Q: What does DFT-r2SCAN give for the carbon–beryllium complex (C_O–Be_Ga) in β-gallium sesquioxide [C2/m] (charge +3, on the Ga site with 6 O at 1.94 to 2.07 Å and the O site with 4 Ga at 1.87 to 2.07 Å, atom: Be with 4 O at 1.56 to 1.82 Å and 2 Ga at 2.53 Å, part of the defect)?
A: The net Bader charge on Be in the ground state is 1.74 e.

Q: What does DFT-r2SCAN give for a substitutional beryllium impurity at the boron site (Be_B) in hexagonal niobium diboride (NbB2) [P6/mmm]?
A: The net Bader charge of beryllium is 1.42 e, the Be magnetic moment is 0 Bohr magnetons, the defect relaxation volume is 2.2 Å3 and the shortest Be-B interatomic distance is 1.86 Å.